Task: estimate the HSE06 result for a pair made of silicon replacing zirconium and niobium replacing zirconium in m-ZrO$_2$ (charge -1, spin 1, about C1 symmetry, nucleus: Zr with 7 O at 2.07 to 2.26 Å, 3.45 Å from the atom with the most spin) (remark: hardly checked against measurements for such a metal; the isotropic part is numerically unsure by about 3 MHz; the isotropic part lacks core polarization).
Answer: isotropic hyperfine parameter a for zirconium-91 -3.75 MHz